Pt2Pd7 (P-31m) was studied in EAM (force field), where its volume per atom equals 14.6 Å3/atom.
N incorporated on the O sublattice (N_O) in SrCu7O12 (Im-3) (substitution level 1/24) was studied in DFT (PBEsol), where its ΔE_sub equals 3.36 eV.
Mo3Zn2N (P4132) was studied in SevenNet-0+D3(BJ) (machine-learned potential) (remark: without LO-TO splitting), where its top zone-centre optical mode equals 570 1/cm.
Within SevenNet-l3i5 (machine-learned potential), Bi substituting for Sn (site 6 of 7) in Sn7Ge2Si5 (Imm2) (1 in 14) is found to have a ΔE_sub of 0.54 eV.